DFT results

crystal & space group & method & result \\
\hline
NbPdCu$_2$ & Pmmn & r²SCAN & absolute value of the nuclear quadrupole coupling constant of palladium 67.5 MHz; maximum palladium nuclear quadrupole resonance (NQR) frequency 19.7 MHz; electric field gradient (EFG) V$_{zz}$ at copper nuclei 1.95 ×10²¹ V/m²; asymmetry parameter η of the Cu EFG tensor 0.30; absolute value of the nuclear quadrupole coupling constant of copper 10.4 MHz; maximum copper nuclear quadrupole resonance (NQR) frequency 5.25 MHz \\
Fr2Na3H5 & C2/m & r2SCAN shifted to the HSE06 gap & refractive index extrapolated to infinite wavelength 1.72; ε$_{inf}$ 2.95; RI at 589 nm 1.78; optical anisotropy Δn in the long-wavelength limit 0.024; 589 nm birefringence 0.029; Abbe number (ν$_d$) 17 \\